Simulation summary

Calculations on SnSiO$_{4}$ (P312) (-3% (0001) biaxial strain) with SCAN+rVV10 yield a m$_{h}$* (harmonic average over directions) of 1.069 mₑ.

Calculations on Al$_{4}$Ga$_{2}$P$_{3}$Sb$_{3}$ (P$\bar{4}$m2) with GGA-PBEsol yield a m$_{h}$* (harmonic average over directions) of 0.178 mₑ.